First-principles data

1. (Zn, Sb) co-doped anatase TiO2 (2 Zn_Ti + 4 Sb_Ti in 12 f.u.), lowest arrangement found, stress-free, space group Cc: DFT-PBEsol (remark: not checked against measurements) wavenumber of the lowest-lying optic mode at the Brillouin-zone centre (36-atom cell, no LO–TO splitting) 86 1/cm, max. optical phonon freq. at Γ (36-atom cell, no NAC) 826 1/cm
2. 2-atom palladium cluster on the bare (110) surface of rutile TiO2, lowest in energy among the flat-lying isomers: r2SCAN+rVV10 (remark: depends on the slab's thickness) r_min(Pd-Pd) within the cluster 2.62 Å, nearest-neighbour distance to surface O 2.05 Å, cluster net charge from Bader analysis 0.36 e, cluster-projected net spin moment, Hirshfeld scheme 0.0 μB, adhesion energy relative to the free cluster frozen in its supported geometry (positive = bound) 3.28 eV
3. hydroxylated α-cristobalite SiO2(101) with 4.9 single silanols per nm², reaction O-H* + Ni(iPr-amd)2 → O-Ni(iPr-amd)* + HiPr-amd (first ligand exchange; iPr-amd = N,N'-diisopropylacetamidinato), 1.63 nm² surface cell: ωB97M-V//r2SCAN+rVV10 (remark: not checked against measurements) E_ads before reaction (negative = bound) -1.42 eV, E(separated products) − E(separated reactants) -0.41 eV, reaction energy from separated reactants to separated products, best site found -0.70 eV
4. F diffusion along the Σ11 (332)[1-10] symmetric tilt grain boundary in bcc Mo: RPBE (remark: the same calculation in r2SCAN missed its lab check) segregation energy relative to the most stable site in bulk Mo (negative = favourable) -2.09 eV
5. two layers of pseudomorphic Ag on Pt(111): r2SCAN+rVV10 (remark: the slab's magnetism may be an artefact; the added element's arrangement is assumed) work function φ 4.68 eV
6. amorphous oxide of Ga and Zn in the atomic ratio 2:1, Ga atom (with a share of the trapped electrons; neighbours O at 1.88, 1.99, 2.09 and 2.12 Å; nearest metal Ga at 2.52 Å; 2.5 Å from the defect) at interstitial H (charge -1; as a hydroxyl; nearest metals Ga at 2.4 Å, Ga at 2.5 Å, Ga at 2.6 Å, Ga at 2.8 Å and Zn at 3.0 Å): DFT-r2SCAN (remark: a learned potential made the glass; metals trap two of the electrons; includes a lasting rearrangement of the glass) excess s-electron population in the atomic sphere over that of the same atom in the absence of the defect 0.06
7. amorphous In-Ga oxide (In:Ga = 1:2), O atom (bonded to 1 In and 2 Ga; 3.04 Å from the defect) at an O vacancy (charge 0; the missing O was bonded to 2 In and 2 Ga; nearest metals In at 1.8 Å, Ga at 2.1 Å, Ga at 2.1 Å, In at 2.6 Å and Ga at 3.3 Å): HSE06 on r2SCAN geometries (remark: such values missed their lab check; a learned potential made the glass) oxygen-17 quadrupolar coupling C_Q 5.57 MHz
8. CpH adsorbed on Al/Cu-terminated η2-CuAl(001) (axes b < c < a): detailed balance with unit sticking on r2SCAN+rVV10//rev-vdW-DF2 (remark: the same calculation in rev-vdW-DF2 missed its lab check on binding energies) log10 k_des (s⁻¹) at 200 °C 0.2, log10 k_des (s⁻¹) at 300 °C 3.3, log10 k_des (s⁻¹) at 400 °C 5.4
9. amorphous oxide of Ga and Zn in the atomic ratio 1:2, O atom (neighbours Zn at 1.92 Å (which has 4 O), Zn at 1.97 Å (3 O), Zn at 1.99 Å (4 O), Zn at 2.01 Å (4 O); 3.24 Å from the defect) at an O vacancy holding one H (charge 0; as H on metal; the missing O was bonded to 1 Ga and 3 Zn; nearest metals Ga at 1.7 Å, Zn at 2.0 Å, Zn at 2.8 Å, Zn at 3.1 Å and Ga at 3.5 Å): DFT-r2SCAN (remark: a learned potential made the glass; the structure isn't a minimum in HSE06; it may ionize in a larger cell; this form is never the stable one in HSE06) s-like net spin within the atom's PAW radius 0.007 electrons, p-orbital spin population in the atom's PAW sphere 0.022 electrons
10. HfZrO4 in Pc, N on O's site next to N on O's site, polar orthorhombic phase, Hf and Zr in alternate (001) planes, charge +1, spin 1/2, on the O site with 1 Hf and 2 Zr at a mean 2.11 Å and the O site with 1 Hf and 2 Zr at a mean 2.11 Å, about C1 symmetry, nucleus: Zr with 6 O at 2.11 to 2.34 Å and 1 N at 2.19 Å, 3.03 Å from the atom with the most spin: r2SCAN on HSE06 geometries quadrupolar coupling constant of ⁹¹Zr 22.8 MHz, integrated spin magnetization in the atom's Voronoi volume 0.040 electrons
11. IrCp(CO)2 adsorbed on Ir(211) precovered with 1.6 (Cp) per nm², 1.82 nm² cell: r2SCAN+rVV10//rev-vdW-DF2 (remark: the same calculation in rev-vdW-DF2 missed its lab check on clean surfaces) adsorption energy (negative values indicate binding) -5.16 eV
12. surface decomposition of CH3N(CH2)CH2CH2N(CH3)CH3* to CH3N(CH)CH2CH2N(CH3)CH3* + H* on the Al termination of Ni2Al3(10-11): optB88-vdW//rev-vdW-DF2 (remark: the same calculation in rev-vdW-DF2 missed its lab check; the barrier may be too low, as DFT didn't follow the whole path) E_TS − E_IS, with the adsorbed reactant as initial state 1.21 eV
13. otherwise passivated Si(001)-(2×1):Cl surface, reaction GeH3SiH3(g) → GeH3* + SiH3* (dissociative adsorption) at the two atoms of one dimer (bare Si and bare Si), 2.36 nm² supercell: transition-state theory on rev-vdW-DF2//r2SCAN+rVV10 (remark: r2SCAN+rVV10 missed its lab check on barriers; a lower path may exist) decadic logarithm of the unimolecular rate constant (s⁻¹) for reaction of the adsorbed complex at 800 °C 8.6, decadic logarithm of the unimolecular rate constant (s⁻¹) for reaction of the adsorbed complex at 1000 °C 9.3
14. amorphous In-Ga-Zn oxide (In:Ga:Zn = 2:1:2), defect-free: HSE06 on r2SCAN geometries (remark: such values missed their lab check; a learned potential made the glass) ¹⁷O NMR quadrupolar coupling C_Q (mean absolute value, averaged over 7 melt-quench models) 3.40 MHz, average absolute oxygen-17 quadrupole coupling constant C_Q (smallest of 7 quenched samples) 3.18 MHz, mean absolute C_Q(¹⁷O), max. of 7 quenched samples 3.58 MHz, 1σ spread of the average magnitude of the ¹⁷O nuclear quadrupole coupling constant (C_Q) over 7 quenched structures 0.15 MHz, mean size of the quadrupole coupling C_Q of ⁶⁷Zn, mean over 7 quenched samples 21.3 MHz, mean size of the quadrupole coupling C_Q of ⁶⁷Zn, lowest of 7 quenched samples 19.2 MHz
15. amorphous oxide of In and Ga in the atomic ratio 3:1, O atom (bonded to 2 In and 1 Ga; 2.65 Å from the defect) at an O vacancy holding one H (charge +1; as H on metal; the missing O was bonded to 3 In and 1 Ga; nearest metals Ga at 2.0 Å, In at 2.1 Å, In at 2.2 Å, In at 2.4 Å and In at 3.6 Å): DFT-r2SCAN (remark: such values missed their lab check; a learned potential made the glass) oxygen-17 quadrupolar coupling C_Q 5.22 MHz, electric field gradient asymmetry parameter 0.83
16. amorphous In-Ga-Zn oxide (In:Ga:Zn = 1:4:1), O atom (bonded to 2 Ga and 1 Zn; 3.05 Å from the defect) at an O vacancy (charge +2; the missing O was bonded to 3 Ga; nearest metals Ga at 2.3 Å, Ga at 2.3 Å, Ga at 2.9 Å, Zn at 3.0 Å and Ga at 3.0 Å): DFT-r2SCAN (remark: such values missed their lab check; a learned potential made the glass; includes a lasting rearrangement of the glass) oxygen-17 quadrupolar coupling C_Q 4.69 MHz, electric field gradient asymmetry parameter 0.71
17. product complex of the vapor-phase ligand redistribution ZrCl4 + Ga(CH3)3 → Zr(CH3)Cl3 + Ga(CH3)2Cl, spin-zero state: ωB97M-V//ωB97X-D3(BJ) (remark: not checked against measurements) 298 K enthalpy referenced to the isolated reactants -50.6 kJ mol⁻¹
18. RhSi in Pnma, orthorhombic, Al replacing Rh: RPBE on r2SCAN geometries (remark: not checked against measurements) Al impurity formation energy, referenced to bulk Al and bulk Rh 1.60 eV
19. corundum (Al2O3), Sc replacing Al, charge +1, spin 1/2, about C1 symmetry, nucleus: Al with 5 O at 1.78 to 1.97 Å, 2.4 Å from the atom with the most spin: DFT-HSE06 ²⁷Al nuclear quadrupole coupling constant (NQCC) 6.29 MHz, asymmetry parameter η 0.53, integrated spin magnetization in the atom's Voronoi volume 0.001 electrons, spin-up minus spin-down s occupation in the atom's PAW sphere -0.001 electrons, p-orbital spin population in the atom's PAW sphere -0.002 electrons, atomic d spin population ρ_d (PAW sphere) 0.001 electrons
20. gas-phase formation of Nb(C2H5)2F3 and Zn(C2H5)F from Nb(C2H5)F4 and Zn(C2H5)2 via ligand exchange: ωB97M-V//ωB97X-D3(BJ) (remark: not checked against measurements) 298 K reaction enthalpy 44.1 kJ mol⁻¹, Gibbs free energy of the products relative to the reactants at 100 °C and 1 bar 49.9 kJ mol⁻¹, Gibbs free energy of the products relative to the reactants at 200 °C and 1 bar 50.8 kJ mol⁻¹, Gibbs free energy of the products relative to the reactants at 300 °C and 1 bar 51.6 kJ mol⁻¹, Gibbs free energy of the products relative to the reactants at 400 °C and 1 bar 52.3 kJ mol⁻¹
21. MoO2(NH2)Br + NH3 → MoO2(NH2)2 + HBr (gas-phase protonolysis): ωB97X-D3(BJ) r(Mo–Br) of the reacting bond in the first reactant 2.41 Å, Mayer bond order of the reacting Mo-Br bond in the first reactant 0.97, Hirshfeld atomic charge on molybdenum in reactant 1 0.88 e, length of the reacting H–N bond in the second reactant 1.01 Å, Mayer's bond order for the reacting hydrogen-nitrogen bond in the second-listed reactant 1.00
22. bare Ti(0001) surface, O atom (in OH; bonded to H, and to 3 Ti of the surface) of the adsorbed product of the step H2O → OH* + H* (H2O dissociates at a bond to H), 0.84 nm⁻² coverage: PBEsol ΔSCF on r2SCAN+rVV10 geometries (remark: its lab check passed, but had no case like this; the product may have lower forms) O 1s binding energy (referenced to the Fermi level, calibrated to one measured line) 532.84 eV
23. amorphous oxide of In and Ga in the atomic ratio 2:1, O vacancy holding one H (charge 0; as H on metal; the missing O was bonded to 2 In and 2 Ga; nearest metals In at 1.8 Å, Ga at 2.1 Å, In at 2.5 Å, Ga at 2.9 Å and In at 3.0 Å): LAK on r2SCAN geometries (remark: not checked against measurements; a learned potential made the glass; it may ionize in a larger cell; this form is never the stable one in HSE06) standard deviation σ of the entire In, Ga and H hyperfine pattern in ESR 343.8 mT, rms width of the whole ESR spectrum from In, Ga and H hyperfine coupling with the dominant nucleus omitted 111.0 mT, fractional spin participation ratio in a supercell of approximately 180 atoms 0.049
24. freestanding (011)-oriented HfO2 thin film 12 cation layers thick, cut from the ferroelectric orthorhombic Pca2_1 phase, c as the polar axis, unpassivated: r2SCAN+rVV10 (remark: not checked against measurements; it may have no barrier to the lower form; only metastable) vacuum level difference between the polar faces (positive minus negative) -3.52 eV